r2SCAN+U run on Al1 Fe1 O4 Zn1 (Imma, #74) finished: a-axis hole mass m_h,a = 0.79 mₑ, hole mass parallel to the c-axis = 33 mₑ
r2SCAN+U run on Fe2Ti2O7 (C2/m) finished: m_h at 12° to the (100) plane normal = 1.1 mₑ, hole effective mass along b = 1.8 mₑ, effective hole mass along a direction tilted 12° from the c axis = 3.1 mₑ